compound & symmetry & system & functional & remark & result \\
\hline
ordered ZnSn0.5Si0.5P2 (101) & No. 82 & Zn termination above P, from the bulk band edges & HSE06 hybrid DFT & - & E_vac − E_VBM 5.51 eV \\
2H-MoS2 & No. 194 & carbon–nitrogen complex (C_S–N_S) & r2SCAN meta-GGA & - & pair binding energy for (C_S–N_S)′ formed from C_S^{×} + N_S′ (energy released on pairing) 0.60 eV \\
γ-Ca2SiO4 & - & arsenic substitutional on silicon (As_Si) & r²SCAN with HSE06 band edges & - & trap level Et − Ev (1+/1-) 3.88 eV; trap depth Ec − Et (1+/1-) 2.05 eV \\
C12H12Dy2N2O16 (101) & No. 2 & half a plane of H termination above O, from the bulk band edges & r²SCAN+rVV10 & 4f levels left out & conduction band minimum below the vacuum level 3.38 eV \\